Computed values

YAu8Al4 (P-1), neutral Au-on-Al antisite, 26-atom cell, from the pure elements
functional: DFT-PBEsol
formation energy E_f: 0.83 eV

BaB2VO6 (No. 148)
functional: r²SCAN+rVV10
largest on-site spin moment: 0.886 μ_B

YAP (yttrium monoaluminate), Pb atom occupying an Y lattice site, site fraction 1/8
functional: rSCAN
remark: doubtful: it includes the strain energy of another functional's geometry
ΔE_sub: 7.91 eV

Ga6RhY2 (No. 147), neutral missing Y atom, 27-atom host supercell
functional: hybrid DFT (HSE06)
mean density of states in a window of roughly ±0.4 eV centred on E_F: 0.406 states/eV per atom

YUO4 (I41/amd)
functional: vdW-DF2
largest on-site spin moment: 1.056 μ_B

Ga4AlAsSb4 (R3m), Pb substituting for Al, 1 in 4
functional: BEEF-vdW
mean density of states in a window of roughly ±0.4 eV centred on E_F: 0.105 states/eV per atom

Cu3FeSe4 (P-43m), Ga substituting for Fe, 1 in 4
functional: DFT-PBEsol
mean density of states in a window of roughly ±0.4 eV centred on E_F: 0.476 states/eV per atom
spin polarization near E_F: 42.53 %
M_tot per cell: 7.015 μ_B
largest on-site spin moment: 2.404 μ_B

Ta4W5 (No. 139)
functional: MACE-MPA-0 (machine-learned potential)
mean atomic volume: 16.9 A^3/atom

GaIn3S4Te2 (No. 8), N atom occupying a S lattice site (site 4 of 4), site fraction 1/12
functional: hybrid DFT (HSE06)
mean density of states in a window of roughly ±0.4 eV centred on E_F: 0.100 states/eV per atom

Ir3PdCa6Sr4 (No. 1)
functional: DFT-PBEsol
mean atomic volume: 28.9 A^3/atom

Cu4AgPtNi2 (No. 25)
functional: DFT (LDA)
remark: doubtful: it includes the strain energy of another functional's geometry
energy relative to the composition-weighted average of Ni3AgCu4 and Pt3AgCu4 in their Pmm2 forms: -20.23 meV atom⁻¹

AlGaPt2Sr (No. 119), Pd atom occupying a Pt lattice site, site fraction 1/10
functional: r²SCAN+SOC
mean density of states in a window of roughly ±0.4 eV centred on E_F: 0.433 states/eV per atom